{"formula": "Ba3HfZrTiO9", "sg": "P3m1", "xc": "MACE-MPA-0 (machine-learned potential)", "remark": "doubtful: the cell and its end members may not have kept one structure", "energy of mixing from Ba3HfZr2O9 and Ba3HfTi2O9 in the P-3m1 structure [meV/atom]": 0.898}